[B2GP-PLYP-D3(BJ)//ωB97X-D3(BJ)] gas-phase ion-pair formation e⁻ + Si(iBu)F3 → Si(iBu)F2⁺ + F⁻ + e⁻ (remark: not checked against measurements): thermochemical threshold E_th(0 K) = 10.69 eV